{"formula": "BaSc2As2(101) slab", "sg": "I4/mmm, tetragonal", "case": "4.2-Å-thick slab", "xc": "SCAN+rVV10", "computed energy band gap [eV]": 0.00}
{"formula": "InGa4PAs4", "sg": "Imm2", "case": "(010) surface, 6.0 Å film", "xc": "HSE06", "ionization potential [eV]": 5.35}
{"formula": "Nb2Mo3N5", "sg": "P-6m2, hexagonal", "case": "neutral Vac_Mo (site 1 of 2), supercell of 40 atoms", "xc": "r2SCAN", "average outward breathing displacement of the defect's nearest neighbours [Å]": 0.058, "maximum host-atom displacement Δr_max [Å]": 0.133}
{"formula": "SnSi2Ge3(110) slab", "sg": "Cmc2_1, orthorhombic", "case": "d_slab = 7.9 Å, hydrogen termination", "xc": "r2SCAN", "E_vac − E_CBM [eV]": 3.16}
{"formula": "CaTl2O4", "sg": "Cmcm, orthorhombic", "case": "Ba_Ca, site fraction 1/6", "xc": "PBE0", "computed maximum gap around the Fermi energy [eV]": 1.673, "computed energy of the lowest unoccupied state relative to the highest occupied state [eV]": 1.673}
{"formula": "VPd(110) slab", "sg": "Pnma, orthorhombic", "case": "5.9-Å-thick slab", "xc": "SevenNet-l3i5 (machine-learned potential)", "E_surf [J/m^2]": 1.65}
{"formula": "In8AsP2Sb5", "sg": "Cm, monoclinic", "xc": "PET-MAD-S 1.6+D3(BJ) (machine-learned potential)", "bulk modulus B [GPa]": 50}
{"formula": "HfTi5N5", "sg": "C2/m, monoclinic", "xc": "HSE06", "electronic density of states near the Fermi level (within about 0.4 eV) [states/eV per atom]": 0.366}
{"formula": "Ti2Co2Ni2GaAl", "sg": "P-4m2, tetragonal", "case": "neutral Vac_Ti (site 2 of 2), supercell of 32 atoms", "xc": "r2SCAN", "average outward breathing displacement of the defect's nearest neighbours [Å]": 0.015, "maximum host-atom displacement Δr_max [Å]": 0.040}
{"formula": "In2Se", "sg": "P6_3/mmc, hexagonal", "case": "neutral Vac_In, supercell of 24 atoms", "xc": "AM05", "electronic density of states near the Fermi level (within about 0.4 eV) [states/eV per atom]": 0.222}
{"formula": "Ba2ZrTiO6", "sg": "Fm-3m", "case": "neutral Ti interstitial, 40-atom cell, from the pure elements", "xc": "r²SCAN+D3(BJ)-ATM", "defect formation enthalpy ΔH_f [eV]": 4.87}
{"formula": "WMoS3Se", "sg": "Pmc21", "case": "Cl substituting for S (site 3 of 3), 1 in 12", "xc": "r²SCAN+D3(BJ)", "substitutional energy [eV]": 1.24}